Simulation summary

When tetragonal LaNiSiN(100) surface (#129) (3.8 Å film) is calculated with DFT (r2SCAN), the surface energy is 1.41 J/m2.
When Cr2MnZnF8 (C2/m) is calculated with r²SCAN+rVV10 (remark: not the ground state; doubtful), the hole mass (harmonic mean over directions) is 6.525 m_e.
When Mn at the Si position in C40 CrSi2 (#180) (1 in 18) is calculated with r²SCAN+rVV10 (remark: doubtful: it includes the strain energy of another functional's geometry), the substitution energy is 0.89 eV.
We ran DFT-PBEsol on the (010) face of monoclinic potassium silver gold sulfide (K2AgAuS2) (#12) (12.6 Å film) and found that its electron affinity is 2.65 eV.
We ran r²SCAN+SOC on the (010) surface of PbCdSnTe3 (Imm2) (12.6 Å film) (remark: doubtful: it includes the strain energy of another functional's geometry) and found that its surface energy is 0.15 J/m2.
We ran WC on Ta at the Al position (site 2 of 2) in D022 VAl3 (1 in 27) (remark: doubtful: it includes the strain energy of another functional's geometry) and found that its substitution energy is 1.60 eV.
When Ir at the Pt position (next to 5 Al and 7 Pt) in orthorhombic Pt5Al3 intermetallic (#55) (1 in 20) is calculated with DFT (r2SCAN), the lattice constant a is 5.424 Å, the lattice constant b is 10.77 Å, the lattice constant c is 3.966 Å, the mean distance from the doped site to its 12 nearest neighbours is 2.742 Å and the change in volume per atom is -0.322 %.
When trigonal BeZn2Se2Te(11-20) surface (#156) (4.0 Å film) is calculated with r²SCAN+D3(BJ), the theoretical smallest direct gap is 3.173 eV.